Computed values

When FeGaN$_8$ (P$\bar{1}$) is calculated with PBEsol, the polycrystalline transverse sound velocity is 5.495 km/s and the Debye temperature Θ$_D$ from the average sound velocity is 912.6 K. We ran LDA on ordered Cs$_{0.5}$Rb$_{0.5}$InO (Cm) and found that its polycrystalline transverse sound velocity is 1.698 km/s and its Debye temperature Θ$_D$ from the average sound velocity is 193.1 K. When ordered Ga$_{0.25}$Al$_{0.75}$As$_{0.5}$Sb$_{0.5}$ (Cm) is calculated with PBEsol, the polycrystalline transverse sound velocity is 2.786 km/s and the Debye temperature Θ$_D$ from the average sound velocity is 312.2 K. We ran HISS+SOC on PbCdK$_2$O$_4$ (P2/m) and found that its polycrystalline transverse sound velocity is 2.671 km/s and its Debye temperature Θ$_D$ from the average sound velocity is 359.2 K. When Cd$_3$BeSe$_2$Te$_2$ (Pmm2) is calculated with PBEsol, the polycrystalline transverse sound velocity is 1.778 km/s and the Debye temperature Θ$_D$ from the average sound velocity is 196.2 K. When ordered Al$_{0.5}$Ga$_{1.5}$CO (Fmm2) is calculated with PBEsol, the polycrystalline transverse sound velocity is 4.094 km/s and the Debye temperature Θ$_D$ from the average sound velocity is 593.6 K. When SrSF (C2/m) is calculated with LDA, the polycrystalline transverse sound velocity is 2.805 km/s and the Debye temperature Θ$_D$ from the average sound velocity is 352.5 K. We ran PET-MAD-S 1.6+D3(BJ) (machine-learned potential) on ordered AlP$_{0.5}$As$_{0.25}$Sb$_{0.25}$ (Pmm2) and found that its polycrystalline transverse sound velocity is 3.423 km/s and its Debye temperature Θ$_D$ from the average sound velocity is 399.4 K. When In4AlPAs4 (Imm2) is calculated with SOGGA11, the polycrystalline transverse sound velocity is 2.071 km/s and the Debye temperature Θ$_D$ from the average sound velocity is 230.7 K. When ordered KLi$_2$P$_{0.5}$Sb$_{0.5}$ (Pmm2) is calculated with HISS, the polycrystalline transverse sound velocity is 2.429 km/s and the Debye temperature Θ$_D$ from the average sound velocity is 275.8 K. When MgSiP2O8 (C2/m) is calculated with PBEsol, the polycrystalline transverse sound velocity is 4.880 km/s and the Debye temperature Θ$_D$ from the average sound velocity is 742.0 K. We ran PBEsol on V$_3$Li$_2$NaO$_6$ (Cm) and found that its polycrystalline transverse sound velocity is 4.950 km/s and its Debye temperature Θ$_D$ from the average sound velocity is 797.7 K. We ran PBEsol on LiAg3TiSe2S2 (Cmm2) and found that its polycrystalline transverse sound velocity is 1.716 km/s and its Debye temperature Θ$_D$ from the average sound velocity is 201.1 K. We ran PET-OMAD-S (machine-learned potential) on ordered CdTe$_{0.75}$Se$_{0.25}$ (P$\bar{4}$3m) and found that its polycrystalline transverse sound velocity is 1.508 km/s and its Debye temperature Θ$_D$ from the average sound velocity is 158.1 K. We ran PET-OMat-S (machine-learned potential) on ordered Zn$_{0.25}$Cd$_{0.25}$Hg$_{0.5}$Se$_{0.25}$Te$_{0.75}$ (Pmm2) and found that its polycrystalline transverse sound velocity is 1.528 km/s and its Debye temperature Θ$_D$ from the average sound velocity is 158.5 K. When Al$_3$PAsSb (P3m1) is calculated with PBEsol, the polycrystalline transverse sound velocity is 3.201 km/s and the Debye temperature Θ$_D$ from the average sound velocity is 367.9 K. When ordered Hg$_{0.2}$Zn$_{0.8}$Te$_{0.8}$S$_{0.2}$ (I$\bar{4}$) is calculated with r²SCAN, the polycrystalline transverse sound velocity is 1.995 km/s and the Debye temperature Θ$_D$ from the average sound velocity is 219.4 K. When Ga$_2$PbCaO$_5$ (Cm) is calculated with MACE-MPA-0+D3(BJ) (machine-learned potential), the polycrystalline transverse sound velocity is 2.641 km/s and the Debye temperature Θ$_D$ from the average sound velocity is 373.4 K. We ran GFN1-xTB (tight binding) on ordered Sn$_{0.1}$Si$_{0.9}$ (I$\bar{4}$) and found that its polycrystalline transverse sound velocity is 3.999 km/s and its Debye temperature Θ$_D$ from the average sound velocity is 468.7 K. We ran PBEsol on ordered InAl$_{0.5}$Ga$_{0.5}$Se$_3$ (P1) and found that its polycrystalline transverse sound velocity is 1.806 km/s and its Debye temperature Θ$_D$ from the average sound velocity is 199.8 K. We ran PBEsol on In2Ga5P7 (I-4m2) and found that its polycrystalline transverse sound velocity is 3.210 km/s and its Debye temperature Θ$_D$ from the average sound velocity is 381.8 K. We ran PBEsol on OsLiCl$_6$ (P$\bar{1}$) and found that its polycrystalline transverse sound velocity is 1.705 km/s and its Debye temperature Θ$_D$ from the average sound velocity is 201.9 K. We ran PET-OMat-S (machine-learned potential) on SnCoFeSi$_3$ (C2) and found that its polycrystalline transverse sound velocity is 3.494 km/s and its Debye temperature Θ$_D$ from the average sound velocity is 483.2 K. We ran MACE-MPA-0 (machine-learned potential) on Zn$_6$Ni$_3$RhCo$_2$ (Immm) and found that its polycrystalline transverse sound velocity is 2.397 km/s and its Debye temperature Θ$_D$ from the average sound velocity is 346.0 K.